* gas-phase abstraction Cu(P(CH3)3)Cp + H → Cu(P(CH2)(CH3)2)Cp + H2: transition-state theory with Eckart tunneling on ωB97M-V//ωB97X-D3(BJ) (remark: not checked against measurements) log10 of the high-pressure-limit rate constant (cm³ molecule⁻¹ s⁻¹) at 100 °C -15.4, log10 of the high-pressure-limit rate constant (cm³ molecule⁻¹ s⁻¹) at 200 °C -14.5, log10 of the high-pressure-limit rate constant (cm³ molecule⁻¹ s⁻¹) at 300 °C -13.8, log10 of the high-pressure-limit rate constant (cm³ molecule⁻¹ s⁻¹) at 400 °C -13.3
* 6L WSe2 stack with AbA BcB CaC BcB CaC BcB stacking, sites lettered from the bottom, anions in capitals: HSE06 on r2SCAN+rVV10 geometries (remark: not checked against measurements) zone-center VBM energy with the top-side vacuum level set to zero -5.204 eV, layer 1 character of the valence-band maximum (bottom layer = 1) 2 %, layer 2 character of the valence-band maximum (bottom layer = 1) 14 %, layer 3 character of the valence-band maximum (bottom layer = 1) 31 %, layer 4 character of the valence-band maximum (bottom layer = 1) 30 %, layer 5 character of the valence-band maximum (bottom layer = 1) 20 %
* SnF4(001), reaction Sn* + 4 F* + 3 Ga(NMe2)3(g) → Sn vacancy + SnF(NMe2)3(g) + 3 GaF(NMe2)2(g) at a top Sn atom (originally bonded to 6 F), 1.65 nm² cell: rev-vdW-DF2//r2SCAN+rVV10 (remark: r2SCAN+rVV10 missed its lab check on which materials etch) overall reaction energy per removed atom 2.57 eV
* tetragonal (P42/nmc) Hf0.75Zr0.25O2 doped with 6.25 at.% Ge (cation basis), stress-free, one quasi-random Hf23Zr7Ge2O64 cell: HSE06 (remark: not checked against measurements; the tetragonal cell is distorted, and is tetragonal only on average) calculated bandgap energy (counting any defect levels) 6.04 eV
* amorphous Ga2O3, Ga atom (bonded to 4 O; 2.97 Å from the defect) at an O vacancy holding one H (charge +1; as H on metal; the missing O was bonded to 3 Ga; nearest metals Ga at 1.6 Å, Ga at 2.8 Å, Ga at 3.0 Å, Ga at 3.1 Å and Ga at 3.3 Å): r2SCAN (remark: not checked against measurements; a learned potential made the glass; without the cell's charged background, about 0.2 eV higher per unit of positive charge; with the core hole its sign may differ) initial-state contribution to the Ga 1s binding energy shift from the average over Ga atoms in the defect-free film 0.53 eV, Ga 1s binding energy shift in the initial-state approximation, relative to the same atom without the defect 0.14 eV
* a bilayer of SnSSe (S-Sn-Se from the bottom) on GaSe in AbbA BaC stacking, sites lettered from the bottom, anions in capitals, strained to a common lattice: LDA (remark: not checked against measurements) distance from the top atomic plane of the lower layer to the bottom atomic plane of the upper layer 2.946 Å, electrostatic potential offset between vacuum plateaus (top minus bottom) 141.2 mV, interlayer C-mode frequency (rigid-layer approximation) 16.1 cm-1, interlayer breathing mode frequency in the rigid-layer approximation 29.1 cm-1
* CH3F(ads) → CH3(ads) + F(ads) on NiSi(010) (Ni/Si termination, b < a < c): rev-vdW-DF2 (remark: a structure isn't fully relaxed) C-F bond length in the transition state (breaking bond) 1.87 Å, imaginary frequency of the transition state (magnitude, rigid slab) 384 cm-1, net QTAIM charge on the adsorbate in the transition state -0.43 e, ZPE correction to Ea,fwd -0.09 eV
* baddeleyite-type hafnia, Si-Cu pair (Si_Hf–Cu_i), charge +1, atom: O with 1 Si at 1.89 Å, 1 Cu at 2.05 Å and 2 Hf at 2.19 to 2.39 Å, 1.9 Å from the defect: HSE06 ΔSCF on r2SCAN geometries (remark: such values missed their lab check) ΔEB(O 1s) relative to the same site in the perfect lattice 0.56 eV, O 1s binding energy minus its site-averaged value in the defect-free lattice 0.30 eV
* clean MgO(100) surface, ordered monolayer of the thiol C6H6S (R-SH → RS* + H*, R = phenyl, H* on a surface anion), 3.79 molecules per nm², 2 per cell: BEEF-vdW on rev-vdW-DF2 geometries (remark: this kind of calculation missed its lab check; such changes were mostly too negative; protons moved, so the layer isn't quite the equation's product) vacuum level shift ΔE_vac on coating, excluding band bending 0.84 eV
* GaAs (gallium arsenide), Ta interstitial (Ta_i), charge +1, spin 1, about C3v symmetry, nucleus: Ga with 4 As at 2.38 to 2.55 Å and 1 Ta at 2.69 Å, 2.69 Å from the atom with the most spin, mean of 3 alike: HSE06 (remark: the isotropic part lacks core polarization) isotropic hyperfine parameter a(⁶⁹Ga) -32.0 MHz, dipolar hyperfine coupling T(⁶⁹Ga) (A∥ = A_iso + 2T) 4.33 MHz
* amorphous SiO2 with 4.1 OH per nm², C atom (in C3H9HfNO; bonded to 3 H and N) of the adsorbed product of the step (O)2Hf(NEtMe)2* + H2O → (O)2Hf(NEtMe)(OH)* + HNEtMe (earlier: Hf(NEtMe)4 binds at O-H and loses NEtMe as HNEtMe, then the grafted group loses NEtMe as HNEtMe to another O-H), coverage 0.69 per nm²: r2SCAN ΔSCF on r2SCAN+rVV10 geometries (remark: not checked against measurements; one small patch, and a learned potential made the glass; the surface is metastable, as it has a lower form; the product may have lower forms) C 1s core-level shift (CLS) vs. C bonded to 3 H and N in gas-phase TEMAH, averaged over 4 such atoms 0.16 eV, initial-state term of the C 1s BE shift, ref. C bonded to 3 H and N in gaseous Hf(NEtMe)4 (average of 4 such atoms) 0.59 eV, ΔEFS for C 1s relative to C bonded to 3 H and N in gaseous Hf(NEtMe)4, mean of 4 such atoms -0.43 eV
* hydroxylated α-Al2O3(0001) surface with 15.3 bridging OH groups per nm², surface O atom (bonded to 2 Al, and to Hf of the adsorbate; level with the adsorbate-free surface's top heavy atom; O-Al 1.82 to 1.97 Å, O-adsorbate Hf 1.90 Å) beside the adsorbed product of the step O-H* + O-HfCl3* → (O)2HfCl2* + HCl (earlier: HfCl4 binds at O-H and loses Cl as HCl), coverage 0.73 per nm²: HSE06 ΔSCF on r2SCAN+rVV10 geometries (remark: its lab check passed, but had no case like this; the product may have lower forms) O 1s core ionization energy (relative to the vacuum level of the surface with no adsorbate, calibrated using one experimental peak) 534.52 eV, XPS chemical shift of O 1s from the substrate component 0.37 eV
* a-InGaZnO (In:Ga:Zn = 10:1:1), In atom (bonded to 5 O; 3.87 Å from the defect) at an O vacancy (charge +2; the missing O was bonded to 2 In and 1 Zn; nearest metals In at 2.4 Å, Zn at 2.5 Å, In at 2.6 Å, In at 3.3 Å and In at 3.6 Å): r2SCAN (remark: not checked against measurements; a learned potential made the glass; the structure isn't a minimum in HSE06; includes a lasting rearrangement of the glass; without the cell's charged background, about 0.2 eV higher per unit of positive charge; with the core hole its sign may differ) initial-state contribution to the In 1s binding energy shift from the average over In atoms in the defect-free film 0.17 eV, In 1s binding energy shift in the initial-state approximation, relative to the same atom without the defect -0.07 eV
* bare GaN(10-10), F atom (bonded to 2 Ga of the surface) of reacted NF3 (split into N2 (with N from the slab, on Ga) and 3 × F (on Ga)), coverage 1.01 per nm²: PBEsol ΔSCF on r2SCAN+rVV10 geometries (remark: not checked against measurements; other products may be lower) F 1s XPS chemical shift referenced to the F atom bonded to N in the free NF3 molecule -4.27 eV
* MoO2(acac)2 adsorbed on Mo(110) precovered with 5.7 CH3 per nm², 1.75 nm² cell, acac: acetylacetonate: rev-vdW-DF2 maximum C–O bond distance in the adsorbate 1.44 Å
* the intermediate in the aqueous oxidation of the Si-H bond of SiH(SiH3)(OH)-H (a cluster model of silicon) by H2O2, 3 further explicit waters, etchant at 1 mol/L, multistep oxidation; at this point: adduct: ωB97M-V/SMD//B3LYP-D4 Si-H WBO (bond to leaving group) 0.88, q_IAO(central Si) 0.90 e, intrinsic atomic orbital (IAO) charge of the departing hydrogen -0.20 e
* AsH3 on the bare In2O3(111) surface, bixbyite structure, coverage 0.56 per nm², intact: r2SCAN+rVV10 (remark: at best metastable, as a reacted form is lower in r2SCAN+rVV10) closest bonding distance of adsorbate As to surface In 2.97 Å, largest As-H bond length change, adsorbed minus free molecule -0.016 Å
* Si0.5Ge0.5(100) terminated with OH on the Si and H on the Ge of every mixed Si–Ge dimer, in an alternating arrangement along the row, recoil ejection of GeH from the surface, kick along the outward normal to the group GeH as a whole, which has 3 Ge-Si bonds to the surface and whose Ge lies 2.14 Å below the highest atom, 1.22 nm² cell at 0 K: HSE06 on r2SCAN geometries (remark: not checked against measurements) unrelaxed removal energy of neutral GeH (all atoms fixed) 6.46 eV
* amorphous In-Ga-Zn oxide (In:Ga:Zn = 1:3:6), Zn atom (bonded to 4 O; 2.98 Å from the defect) (the lower in coupling of 2 such) at interstitial H (charge -1; as H on metal; nearest metals In at 1.8 Å, Zn at 1.9 Å, Zn at 2.5 Å, Zn at 3.0 Å and Zn at 3.0 Å): LAK on r2SCAN geometries (remark: such values missed their lab check; a learned potential made the glass; usually not the lowest form at this charge) ⁶⁷Zn quadrupole coupling constant (C_Q) -18.6 MHz
* Cu(110) clean surface, reaction ZnEt2 → ZnEt* + Et* (dissociative adsorption), 1.08 nm² cell: r2SCAN+rVV10 TS bond length of the Zn–C bond that is cleaved 2.52 Å, lower bound on the imaginary mode frequency at the first-order saddle point 64 cm-1
* TiSi2 (titanium disilicide) in Cmcm, K diffusion by exchange with a vacancy, on Si's site, paired with a vacancy of Si, axes a < c < b: r2SCAN (remark: not checked against measurements; activation energies built on it missed their lab check) energy barrier for migration parallel to [100] 2.09 eV, upper bound on the migration barrier within the (010) plane 2.13 eV, upper bound on the migration barrier for three-dimensional diffusion 3.49 eV, highest transition-state energy among the impurity hops, referenced to the ground-state impurity–vacancy complex 2.09 eV
* vitreous ZrO2, reaction Zr-O + H2S → Zr-SH + H-O of one molecule with one Zr-O bond, at one 2.01 Å bond picked for a low transition state, with the attacked Zr bonded to 6 O, and the leaving O to 3 Zr at angles of 99° and 151° to the bond, at the transition state: r2SCAN+rVV10 (remark: a learned potential made the glass; other bonds change too; the highest of 2 saddles; the attacked bond doesn't fully break; a higher saddle may lie on the way) wavenumber of the imaginary mode with the remaining glass immobilised 179 cm-1, separation between the Zr under attack and the departing O 2.06 Å, internuclear distance r between the attacked zirconium and the sulfur of the attacking molecule 3.32 Å, separation of the migrating hydrogen from the molecule-derived sulfur 1.38 Å, internuclear distance r from the migrating H to the leaving-group O 3.03 Å
* amorphous In-Ga-Zn oxide (In:Ga:Zn = 2:3:1), In atom (bonded to 7 O at 2.12 to 2.52 Å), defect-free, quenched sample 8: HSE06 on r2SCAN geometries (remark: such values missed their lab check, which had only other elements; a learned potential made the glass) ¹¹⁵In quadrupolar coupling constant C_Q 152 MHz
* the reaction N2* → 2 N* on Mo/Si-terminated tetragonal MoSi2(110): harmonic transition-state theory on RPBE//rev-vdW-DF2 200 °C forward rate constant, log10(k/s⁻¹) -4.1, 300 °C forward rate constant, log10(k/s⁻¹) -1.4, 400 °C forward rate constant, log10(k/s⁻¹) 0.5, log₁₀(k_−1/s⁻¹), reverse step, per site with θ = 1 for each reacting adsorbate, T = 300 °C -11.1, log10 of the reactive uptake coefficient per gas-surface collision at T = 300 °C -12.2